First-principles data

- C₈H₂₆Al₂N₄ (P1̄), pressurized to 4.5 GPa: vdW-DF effective mass of electrons 1.36 m₀
- Zn₂SnTe₄ (I4̄2m): r2SCAN effective mass of electrons 0.41 m₀